Calculated properties

Within PBEsol, ZrTiO4 [C2/m] is found to have a formation energy of -3.3 eV per atom. When ZrTiO4 (Pbcn) is measured, the formation enthalpy is -2024.1 kJ/mol (298 K). Within SevenNet-0+D3(BJ) (machine-learned potential), a neutral Ge-on-Si antisite (site 1 of 2) in GeSi5N8 [I-4] (28-atom cell, from the pure elements) is found to have a formation energy of 2.4 eV.